| Compound | System | Functional | Remark | Eth (thermochemical, 0 K) [eV] |
|---|---|---|---|---|
| electron-impact cracking of AlH(NH₂)₂ gas to Al(NH₂)₂⁺ + H + 2e⁻ | - | r2SCAN-D4//ωB97X-D3(BJ) | not checked against measurements | 10.31 |
| CF₃⁻ formation from gaseous OCH₂CF₃ by electron-induced dipolar dissociation with loss of HCHO⁺ | parent molecule: 2,2,2-trifluoroethoxyl radical | PBE0-D3(BJ)//ωB97X-D3(BJ) | not checked against measurements | 10.10 |
| appearance of Br⁺ from gaseous SnOBr₂ under electron impact (co-products: SnOBr + 2 e⁻) | - | PBE0-D3(BJ)//ωB97X-D3(BJ) | not checked against measurements | 14.05 |
| the gas-phase dissociative ionization e⁻ + MgMeCl → MgCl + CH3⁺ + 2 e⁻ | - | ωB97M-V//ωB97X-D3(BJ) | not checked against measurements | 12.56 |
| reaction AlF₂(NH₂)(g) + e⁻ → AlF₂⁻(g) + NH₂(g) | - | PBE0-D3(BJ)//ωB97X-D3(BJ) | not checked against measurements | 2.51 |
| gas-phase dissociative electron attachment e⁻ + MgCl(NHMe) → Mg(NHMe) + Cl⁻ | - | ωB97M-V//ωB97X-D3(BJ) | not checked against measurements | 1.34 |
| the gas-phase dissociative ionization e⁻ + Rh(CO)2(NO) → Rh(CO)(NO) + CO⁺ + 2 e⁻ | - | B2GP-PLYP-D3(BJ)//ωB97X-D3(BJ) | not checked against measurements | 15.06 |
| the gas-phase dissociative ionization e⁻ + PClBr2 → PClBr + Br⁺ + 2 e⁻ | - | ωB97M-V//ωB97X-D3(BJ) | not checked against measurements | 14.27 |
| appearance of O⁺ from gaseous VO(NH₂)₂ under electron impact (co-products: V(NH₂)₂ + 2 e⁻) | - | B2GP-PLYP-D3(BJ)//ωB97X-D3(BJ) | not checked against measurements | 20.64 |
| the gas-phase dissociative ionization e⁻ + MgCl(OtBu) → MgCl⁺ + OtBu + 2 e⁻ | - | ωB97M-V//ωB97X-D3(BJ) | not checked against measurements | 11.78 |
| electron-impact cracking of RhOF₂ gas to RhOF⁺ + F + 2e⁻ | - | B2GP-PLYP-D3(BJ)//ωB97X-D3(BJ) | not checked against measurements; spin-contaminated | 13.86 |
| dissociative electron attachment to gas-phase Pt(O₂CH)₂ yielding rearranged Pt(O₂CH)⁻ and O₂CH | - | r2SCAN-D4//ωB97X-D3(BJ) | not checked against measurements | 2.34 |
| gas-phase electron-impact dissociative ionization e + AsCl₂(SH) → AsCl₂⁺ + SH + 2e | - | ωB97M-V//ωB97X-D3(BJ) | not checked against measurements | 11.07 |
| gas-phase dissociative electron attachment e⁻ + AlEtCl → AlCl + C2H5⁻ | - | r2SCAN-D4//ωB97X-D3(BJ) | not checked against measurements | 1.78 |
| the gas-phase dissociative electron attachment e⁻ + Mo(MeCp) → Mo + MeCp⁻ | - | PBE0-D3(BJ)//ωB97X-D3(BJ) | not checked against measurements | 0.53 |
| gas-phase dissociative electron attachment e⁻ + Sn(OH)(OiPr) → Sn(OiPr)⁻ + OH | - | PBE0-D3(BJ)//ωB97X-D3(BJ) | not checked against measurements | 2.95 |